According to DFT-r2SCAN, an O atom (bonded to 1 In, 1 Ga and 1 Zn at 1.83 to 2.12 Å) in amorphous phase of In-Ga-Zn-O with 3:1:2 cation stoichiometry (defect-free, melt-quenched sample 4) (remark: such values missed their lab check; a learned potential made the glass) has a nuclear quadrupole coupling constant C_Q of ¹⁷O of 4.85 MHz and an electric-field-gradient (EFG) asymmetry η of 0.86.
At the LAK on r2SCAN geometries level, an O atom (bonded to 3 Ga; 3.33 Å from the defect) at interstitial H (charge -1; as a hydroxyl; nearest metals Ga at 2.4 Å, Ga at 2.7 Å, Ga at 3.6 Å, Ga at 3.7 Å and Ga at 3.7 Å) in a-Ga2O3 (remark: such values missed their lab check; a learned potential made the glass; metals trap two of the electrons, and in HSE06 such forms are almost never as stable as charge +1; the sign means little, as η is near 1) shows a nuclear quadrupole coupling constant C_Q of ¹⁷O of 4.26 MHz.
According to HSE06 on r2SCAN geometries, an O atom (bonded to 2 In and 1 Ga; to 2 In, 1 Ga and 1 Zn without the defect; 3.25 Å from the defect) at interstitial H (charge -1; as a hydroxyl; nearest metals Ga at 2.4 Å, In at 2.7 Å, Ga at 2.7 Å, In at 2.9 Å and Ga at 3.2 Å) in InGaZnO4 quenched into the amorphous state at 3 K ps⁻¹ (remark: such values missed their lab check; a learned potential made the glass; it may ionize in a larger cell; metals trap two of the electrons, and in HSE06 such forms are almost never as stable as charge +1) has a nuclear quadrupole coupling constant C_Q of ¹⁷O of 4.87 MHz.
According to LAK on r2SCAN geometries, an O atom (bonded to 2 In and 1 Zn at 1.92 to 2.12 Å) in amorphous phase of In-Ga-Zn-O with 5:1:6 cation stoichiometry (defect-free, melt-quenched sample 3) (remark: such values missed their lab check; a learned potential made the glass) has a nuclear quadrupole coupling constant C_Q of ¹⁷O of -5.26 MHz.
At the HSE06 on r2SCAN geometries level, an O atom (bonded to 3 In and 1 Zn at 2.04 to 2.14 Å) in amorphous InZnO_x (In/Zn = 1/3) (defect-free, melt-quenched sample 1) (remark: such values missed their lab check; a learned potential made the glass) shows a nuclear quadrupole coupling constant C_Q of ¹⁷O of -1.91 MHz.
According to DFT-r2SCAN, an O atom (bonded to 1 In, 1 Ga and 1 Zn; to 2 In, 1 Ga and 1 Zn without the defect; 2.76 Å from the defect) at interstitial H (charge -1; as H on metal; nearest metals In at 1.8 Å, Zn at 2.0 Å, In at 2.8 Å, In at 2.9 Å and Ga at 2.9 Å) in amorphous phase of In-Ga-Zn-O with 2:1:1 cation stoichiometry (remark: such values missed their lab check; a learned potential made the glass; usually not the lowest form at this charge) has a nuclear quadrupole coupling constant C_Q of ¹⁷O of -4.16 MHz and an electric-field-gradient (EFG) asymmetry η of 0.72.
According to DFT-r2SCAN, an O atom (bonded to 2 In and 1 Ga; 3.98 Å from the defect) at interstitial H (charge -1; as H on metal; nearest metals Ga at 1.6 Å, Ga at 2.5 Å, Ga at 2.5 Å, In at 2.9 Å and Ga at 3.2 Å) in amorphous InGaO_x (In/Ga = 1/1) (remark: such values missed their lab check; a learned potential made the glass; usually not the lowest form at this charge) has a nuclear quadrupole coupling constant C_Q of ¹⁷O of 5.94 MHz and an electric-field-gradient (EFG) asymmetry η of 0.32.
According to HSE06 on r2SCAN geometries, an O atom (bonded to 1 In and 2 Zn; 2.87 Å from the defect) at an O vacancy (charge +2; the missing O was bonded to 3 In and 1 Zn; nearest metals In at 2.1 Å, Zn at 2.5 Å, In at 2.6 Å, In at 2.6 Å and In at 3.5 Å) in amorphous In-Zn oxide (In:Zn = 1:1) (remark: such values missed their lab check; a learned potential made the glass; includes a lasting rearrangement of the glass; the sign means little, as η is near 1) has a nuclear quadrupole coupling constant C_Q of ¹⁷O of 4.46 MHz.
According to HSE06 on r2SCAN geometries, an O atom (bonded to 2 In, 1 Ga and 1 Zn at 2.02 to 2.18 Å) in amorphous In-Ga-Zn oxide (In:Ga:Zn = 3:2:1) (defect-free, quenched sample 2) (remark: such values missed their lab check; a learned potential made the glass) has a nuclear quadrupole coupling constant C_Q of ¹⁷O of -3.14 MHz.
At the HSE06 on r2SCAN geometries level, an O atom (bonded to 2 In and 2 Ga; to 1 In and 2 Ga without the defect; 3.89 Å from the defect) at interstitial H (charge -1; as a hydroxyl; nearest metals In at 2.6 Å, Ga at 2.6 Å, Ga at 2.8 Å, In at 2.8 Å and In at 3.1 Å) in amorphous phase of In-Ga-Zn-O with 10:1:1 cation stoichiometry (remark: such values missed their lab check; a learned potential made the glass; it may ionize in a larger cell; metals trap two of the electrons, and in HSE06 such forms are almost never as stable as charge +1; includes a lasting rearrangement of the glass) shows a nuclear quadrupole coupling constant C_Q of ¹⁷O of 3.30 MHz.
According to HSE06 on r2SCAN geometries, an O atom (bonded to 1 In, 1 Ga and 1 Zn; 3.64 Å from the defect) at interstitial H (charge +1; as a hydroxyl; nearest metals Ga at 2.4 Å, Ga at 2.6 Å, In at 2.6 Å, Ga at 2.8 Å and Ga at 2.9 Å) in amorphous In-Ga-Zn oxide (In:Ga:Zn = 1:4:1) (remark: such values missed their lab check; a learned potential made the glass; includes a lasting rearrangement of the glass) has a nuclear quadrupole coupling constant C_Q of ¹⁷O of 3.90 MHz.
According to DFT-r2SCAN, an O atom (bonded to 1 In, 1 Ga and 1 Zn; 2.80 Å from the defect) at an O vacancy holding two H (charge +2; as one H on metal and a hydroxyl; the missing O was bonded to 2 In and 2 Zn; nearest metals Zn at 1.8 Å, In at 2.1 Å, In at 2.4 Å, Zn at 3.0 Å and Ga at 3.4 Å) in amorphous phase of In-Ga-Zn-O with 1:1:2 cation stoichiometry (remark: such values missed their lab check; a learned potential made the glass) has a nuclear quadrupole coupling constant C_Q of ¹⁷O of 4.35 MHz and an electric-field-gradient (EFG) asymmetry η of 0.31.
According to HSE06 on r2SCAN geometries, an O atom (bonded to 2 In and 1 Ga; 2.87 Å from the defect) at interstitial H (charge +1; as a hydroxyl; nearest metals Ga at 2.4 Å, In at 2.5 Å, Ga at 2.5 Å, Zn at 2.6 Å and Ga at 2.9 Å) in amorphous phase of In-Ga-Zn-O with 2:2:1 cation stoichiometry (remark: such values missed their lab check; a learned potential made the glass) has a nuclear quadrupole coupling constant C_Q of ¹⁷O of -3.72 MHz.
At the LAK on r2SCAN geometries level, an O atom (bonded to 1 Ga and 3 Zn; 3.05 Å from the defect) at an O vacancy (charge 0; the missing O was bonded to 4 Zn; nearest metals Zn at 1.7 Å, Zn at 1.9 Å, Zn at 1.9 Å, Zn at 3.0 Å and In at 3.4 Å) in amorphous In-Ga-Zn oxide (In:Ga:Zn = 1:1:4) (remark: such values missed their lab check; a learned potential made the glass) shows a nuclear quadrupole coupling constant C_Q of ¹⁷O of -1.34 MHz.
At the DFT-r2SCAN level, an O atom (bonded to 1 In and 3 Zn; 2.52 Å from the defect) at an O vacancy (charge 0; the missing O was bonded to 1 In and 3 Zn; nearest metals Zn at 1.7 Å, Zn at 1.8 Å, Zn at 2.1 Å, In at 2.2 Å and Zn at 2.9 Å) in amorphous InZnO_x (In/Zn = 1/5) (remark: such values missed their lab check; a learned potential made the glass; it may ionize in a larger cell) shows a nuclear quadrupole coupling constant C_Q of ¹⁷O of 2.54 MHz and an electric-field-gradient (EFG) asymmetry η of 0.71.
According to HSE06 on r2SCAN geometries, an O atom (bonded to 4 In at 2.09 to 2.36 Å) in a-In2O3 (defect-free, melt-quenched sample 1) (remark: such values missed their lab check; a learned potential made the glass) has a nuclear quadrupole coupling constant C_Q of ¹⁷O of -2.15 MHz.